Crystal & Space group & System & Theory & Remark & E_vac − E_F [eV] \\
\hline
Cu3Sn & - & (0001) film, t ≈ 8 Å, outermost Sn atoms replaced with Sb & DFT (LDA) & - & 4.7 \\
V3Se4 & C2/m & (110) surface, 9.6 Å film & DFT-PBEsol & not the ground state & 4.7 \\